stannite CuZn2InS4
functional: r2SCAN+rVV10
ΔEf: -0.80 eV atom⁻¹

MgTi3Co4 in R-3m
functional: r²SCAN
ρ: 6.34 g cm⁻³
formation energy with respect to competing phases: 9 meV atom⁻¹
cohesion energy: 4.63 eV atom⁻¹
density of states at the Fermi level: 0.33 per eV per atom